Simulation summary

Q: What does transition-state theory on ωB97M-V//r2SCAN+rVV10 give for tetrakis(dimethylamido)hafnium adsorbed on a full inhibitor layer of chlorotrimethylsilane (bound by SiMe3Cl + H* → SiC3H9* + HCl; 2.5 per nm²) on amorphous HfO₂ surface with an OH density of 6.7 nm⁻² (1.19 nm² cell) (remark: not checked against measurements; one patch of a glass that a learned potential made; with estimated vibrations)?
A: The k_B T² d ln k_des/dT for molecular desorption at 250 °C is 0.95 eV, the log10(k_des/s⁻¹) for molecular desorption at 150 °C is 7.7, the log10(k_des/s⁻¹) for molecular desorption at 250 °C is 9.9 and the log10(k_des/s⁻¹) for molecular desorption at 350 °C is 11.4.

Task: estimate the DD-PBE0 result for diffusion of the As interstitial or interstitialcy along the Σ13 (510)[001] symmetric tilt grain boundary in diamond-cubic Si (charge 0) (remark: not checked against measurements).
Answer: change in defect formation energy on segregation from bulk Si (negative values favour segregation) -2.09 eV

Q: What does RPBE give for a 6-atom antimony nucleus on the clean TiN(100) surface (unreacted with the surface) (remark: the same calculation in r2SCAN+rVV10 missed its lab check)?
A: The energy of the heaped or upright form less the flat-lying form is -0.11 eV.

Q: What does PBEsol on HSE06 geometries give for a Si dangling bond (backed by two Si and one O) with added Cl (charge 0; 0.2 Å into the Si from the Si/SiO2 interface at the channel's upper face; nearest its centre are Cl at 1.0 Å, Si at 1.0 Å and O at 2.3 Å) in a stack of HfO₂/SiO₂/Si(001) (remark: atoms' shifts narrowly missed their lab check; one small model of the interface)?
A: The defect-induced Si 2p BE shift in the initial-state approximation (one atom, 4.0 Å from the defect center) is 0.03 eV, the defect-induced Si 2p BE shift in the initial-state approximation (one atom, 4.1 Å from the defect center) is 0.00 eV, the defect-induced Si 2p BE shift in the initial-state approximation (one atom, 4.3 Å from the defect center) is -0.02 eV and the defect-induced Si 2p BE shift without final-state effects (mean of 2 atoms 4.4 Å from the defect center) is 0.00 eV.

Q: What does RPBE//rev-vdW-DF2 give for the reaction CH2C(CH2)NH2* → CH2C(CH2)NH* + H* on Si-terminated CoSi2(111) (remark: not checked against measurements)?
A: The reaction energy at infinite separation of the adsorbed species is -0.02 eV.

Task: estimate the r2SCAN ΔSCF result for the (Sn_Ga + Al_Ga) complex in monoclinic IGZO (space group P2/m) (Ga and Zn ordered in rows, charge +1, atom: Al with 5 O at 1.80 to 2.09 Å, part of the defect) (remark: such values missed their lab check, which had only other elements).
Answer: Al 2p core-level binding energy shift relative to substitutional Al on the Ga site in charge state 0 0.36 eV, Al 2p BE shift due to initial-state effects, relative to the Al-on-Ga defect at q = 0 0.36 eV and final-state screening term in ΔE_B(Al 2p) relative to Al_Ga(q = 0) 0.00 eV

Task: estimate the r²SCAN result for an O atom (bonded to 2 Ga and 2 Zn; 3.45 Å from the defect) at interstitial H (charge -1; as a hydroxyl; nearest metals Zn at 2.3 Å, Zn at 2.4 Å, Ga at 2.4 Å, Zn at 2.7 Å and Zn at 2.9 Å) in amorphous In-Ga-Zn oxide (In:Ga:Zn = 1:3:6) (remark: such values missed their lab check; a learned potential made the glass; metals trap two of the electrons, and in HSE06 such forms are almost never as stable as charge +1).
Answer: ¹⁷O quadrupolar coupling constant C_Q 2.00 MHz and EFG asymmetry parameter η 0.85

Q: What does harmonic transition-state theory on rev-vdW-DF2 give for the reaction Me-amd* + NH3* → HMe-amd* + NH2* on Ru(10-11) (HMe-amd: N,N'-dimethylacetamidine, Me-amd: N,N'-dimethylacetamidinate) (remark: this method missed its lab check on barriers; the barrier may be too low, as DFT didn't follow the whole path)?
A: The log10 of the forward rate constant in site⁻¹ s⁻¹ at 200 °C and unit coverages is 2.8, the log10 of the forward rate constant in site⁻¹ s⁻¹ at 300 °C and unit coverages is 4.2, the log10 of the forward rate constant in site⁻¹ s⁻¹ at 400 °C and unit coverages is 5.3 and the log₁₀(k_−1/s⁻¹), reverse step, per site with θ = 1 for each reacting adsorbate, T = 300 °C is 6.1.

Task: estimate the r2SCAN+rVV10//rev-vdW-DF2 result for the reaction CH3OH* → CH2OH* + H* on Al-terminated RuAl(100) (remark: the same calculation in rev-vdW-DF2 missed its lab check).
Answer: activation energy from the adsorbed reactant 1.49 eV and TS energy vs. gas-phase reactant 0.64 eV

Q: What does ωB97M(2)//PBE0-D3(BJ) give for the gas-phase reaction SeClBr → SeCl + Br?
A: The bond dissociation enthalpy at 298 K is 198.9 kJ/mol.

Task: estimate the ωB97M-V//ωB97X-D3(BJ) result for gaseous SnMe(tBu) (name: (tert-butyl)(methyl)tin) (remark: not checked against measurements).
Answer: adiabatic EA 0.89 eV

Q: What does r2SCAN+rVV10 give for initially bare Si0.5Ge0.5(100), with buckled dimers (p(2×2)), after adsorbing 4.9 Br per nm² (1.23 nm² cell) (remark: one random arrangement of the alloy)?
A: The q_Ge from Bader analysis before modification, averaged over surface Ge that will bond to 1 added Br is 0.06 e, the mean QTAIM (Bader) atomic charge of surface Ge in the modified surface, 1 added Br attached is 0.31 e, the mean length of the intact back bonds to Ge, Si before the modification (surface Ge bonded to 1 Br of the added atoms) is 2.500 Å and the mean length of the intact back bonds to Ge, Si after the modification (surface Ge bonded to 1 Br of the added atoms) is 2.453 Å.

Q: What does r2SCAN+rVV10//rev-vdW-DF2 give for the elementary step CH₃CH₂C(O)CHCHCHCHCH* + O* → CH₃CH₂C(O)CHCHCCHCH* + OH* on Mo(110) (remark: not checked against measurements)?
A: The reaction energy at infinite separation of the adsorbed species is 0.62 eV.

Task: estimate the r2SCAN on r2SCAN+rVV10 geometries result for the reaction Si-Si + HF → Si-F + H-Si of one molecule with one Si-Si bond in amorphous silicon nitride with excess silicon and 13 at.% incorporated H (SiN:H, simulated as Si₅₂N₅₆H₁₆) (at one 2.33 Å bond picked as typical, with the attacked Si bonded to 3 N and 1 Si, and the leaving Si to 2 N and 2 Si at angles of 102°, 111° and 134° to the bond) (remark: barely checked against measurements; the glass is a bond-switching model; other bonds change too; probably about 0.2 eV too low, to judge by coupled cluster on molecules).
Answer: transition state energy E_TS (referenced to the free gas and pristine glass) 1.45 eV and barrier height from the molecule's lowest-energy configuration adjacent to the bond 1.75 eV

Q: What does CCSD(T)//ωB97X-D3(BJ) give for the dissociative attachment process e + MoCl₂Br₂ → Br + MoCl₂Br⁻ in the gas phase (remark: not checked against measurements; some of this molecule's thresholds have a large triples correction)?
A: The 0 K thermochemical threshold energy is 0.19 eV.

Q: What does HSE06 give for a-In₂O₃ with interstitial O (at a site where it rests at charge 0 as a peroxide ion, with O bonded to In at 2.21 Å, In at 2.45 Å, In at 2.57 Å, and O bonded to In at 2.18 Å, In at 2.23 Å) (remark: a learned potential made the glass; not checked against measurements, and a related check on crystals missed; a single hole may be bound too weakly; one site in one model; a lower form of another sort isn't counted)?
A: The effective Hubbard correlation energy U of the defect is -1.25 eV.

Task: estimate the HSE06 on r2SCAN geometries result for a Zn atom (bonded to 4 O; 3.35 Å from the defect) at interstitial H (charge -1; as a hydroxyl; nearest metals Ga at 2.4 Å, In at 2.4 Å, In at 2.7 Å, Ga at 2.9 Å and In at 2.9 Å) in a-In–Ga–Zn–O with cation ratio In:Ga:Zn = 5:1:3 (remark: such values missed their lab check; a learned potential made the glass; the structure isn't a minimum in HSE06; metals trap two of the electrons, and in HSE06 such forms are almost never as stable as charge +1; includes a lasting rearrangement of the glass).
Answer: ⁶⁷Zn NQCC (C_Q) 12.9 MHz

Q: What does r2SCAN+rVV10 give for the reaction Si-O + HBr → Si-Br + H-O of one molecule with one Si-O bond in amorphous porous organosilicate (SiCOH) with a 2:3 molar ratio of methyl groups to silicon (Si₂₇C₁₈O₄₅H₅₄ structural model) (at one 1.61 Å bond picked as typical, with the attacked Si bonded to 4 O, and the leaving O to 2 Si at an angle of 143° to the bond, before the molecule comes) (remark: the glass is a bond-switching model)?
A: The Bader charge on Si at the site of attack is 3.27 e and the Bader charge on the leaving O atom is -1.64 e.

Q: What does r²SCAN give for interstitial F in amorphous Ga-Zn oxide (Ga:Zn = 2:1) (at a site where it rests at charge -1 as a fluoride ion, with F bonded to Ga at 1.99 Å, Zn at 2.07 Å, Zn at 2.40 Å, Fermi level at the conduction band minimum, against ½F2) (remark: a learned potential made the glass; not checked against measurements; one site in one model)?
A: The formation energy in charge state -1 is -3.53 eV.

Task: estimate the transition-state theory on HSE06-D3(BJ)//r2SCAN+rVV10 result for the reaction O-H* + SiMe3(NMe2) → O-SiMe2(NMe2)* + CH4 (first ligand exchange) on α-cristobalite SiO2(101) with 4.9 single silanols per nm² (1.63 nm² cell) (remark: r2SCAN+rVV10 missed its lab check on barriers; a higher saddle may lie on the way).
Answer: log k (base 10, s⁻¹) referenced to the adsorbed state, T = 100 °C -16.3, log k (base 10, s⁻¹) referenced to the adsorbed state, T = 200 °C -10.2, log k (base 10, s⁻¹) referenced to the adsorbed state, T = 300 °C -6.3 and log k (base 10, s⁻¹) referenced to the adsorbed state, T = 400 °C -3.5

Q: What does r2SCAN+rVV10 give for polar orthorhombic (Pca21) ZrO2 with La on 12.5% of the cation sites, Ti on 6.25% of the cation sites and compensating vacancies on 3.12% of the O sites (stress-free, one quasi-random Zr26La4Ti2O62 cell) (remark: the polar phase is strongly distorted)?
A: The unit-cell volume per cation site is 34.91 Å3 and the avg. polar displacement of anions vs. ideal fluorite lattice sites is 0.172 Å.

Q: What does HSE06 give for the Mg_Hf defect in monoclinic HZO (space group Pc) (polar orthorhombic phase, Hf and Zr in alternate (001) planes, charge -1, spin 1/2, about C1 symmetry, nucleus: O with 1 Mg at 2.11 Å, 1 Hf at 2.26 Å and 1 Zr at 2.28 Å, with the most spin)?
A: The PAW-sphere p spin population of the atom is 0.682 electrons.

Q: What does HSE06 on r2SCAN geometries give for an O atom (bonded to 2 In and 1 Ga; 3.03 Å from the defect) at an O vacancy (charge 0; the missing O was bonded to 4 In; nearest metals In at 1.7 Å, In at 2.1 Å, In at 2.2 Å, In at 2.4 Å and Ga at 3.4 Å) in a-In–Ga–Zn–O with cation ratio In:Ga:Zn = 3:1:2 (remark: such values missed their lab check; a learned potential made the glass; includes a lasting rearrangement of the glass)?
A: The ¹⁷O quadrupolar coupling constant C_Q is 4.89 MHz.

Q: What does harmonic transition-state theory on RPBE//rev-vdW-DF2 give for COH(a) → CO(a) + H(a) on Al₃Sc(111)-Al/Sc?
A: The log10 of the forward rate constant in s⁻¹ at 200 °C is 8.5, the log10 of the forward rate constant in s⁻¹ at 300 °C is 9.3, the log10 of the forward rate constant in s⁻¹ at 400 °C is 9.9 and the log₁₀(k_−1/s⁻¹), reverse step, per site with θ = 1 for each reacting adsorbate, T = 300 °C is -3.6.